[SevenNet-0 (machine-learned potential)] BaRhCoSnSi in Imm2: lowest q = 0 optical phonon frequency ν_opt (minus sign if imaginary) = 67.00 cm⁻¹
[rVV10] Xe in P6₃/mmc, at 4.5 gigapascals: lowest q = 0 optical phonon frequency ν_opt (minus sign if imaginary) = 45.46 cm⁻¹
[DFT (PBEsol)] ZrBi₂Sb in Cmc2₁: lowest q = 0 optical phonon frequency ν_opt (minus sign if imaginary) = 43.08 cm⁻¹
[DFT (PBEsol)] Hf₄NiGa in P4/mcc: lowest q = 0 optical phonon frequency ν_opt (minus sign if imaginary) = 71.05 cm⁻¹
[r2SCAN+D3(BJ)] In2SeS in P-3m1: lowest q = 0 optical phonon frequency ν_opt (minus sign if imaginary) = 19.06 cm⁻¹
[SevenNet-l3i5 (machine-learned potential)] HfTi₃Ge₂ in P3̄m1: lowest q = 0 optical phonon frequency ν_opt (minus sign if imaginary) = 45.28 cm⁻¹
[PET-OMat-S (machine-learned potential)] In₅BNAs₅ in Cm: lowest q = 0 optical phonon frequency ν_opt (minus sign if imaginary) = -68.54 cm⁻¹
[PET-OMAD-S (machine-learned potential)] Zn₃STe₂ in P3m1: lowest q = 0 optical phonon frequency ν_opt (minus sign if imaginary) = 27.60 cm⁻¹
[EAM (force field)] FeCo₃Pd in P2₁/m: lowest q = 0 optical phonon frequency ν_opt (minus sign if imaginary) = 115.2 cm⁻¹
[PET-OMat-S (machine-learned potential)] W₂Mo₃Ni in Pmmm: lowest q = 0 optical phonon frequency ν_opt (minus sign if imaginary) = -85.01 cm⁻¹
[SevenNet-0 (machine-learned potential)] MnFe₃Pd₃Ni in Pmm2: lowest q = 0 optical phonon frequency ν_opt (minus sign if imaginary) = 25.07 cm⁻¹
[DFT (PBEsol)] LiLaTe2 in R-3m: lowest q = 0 optical phonon frequency ν_opt (minus sign if imaginary) = 90.52 cm⁻¹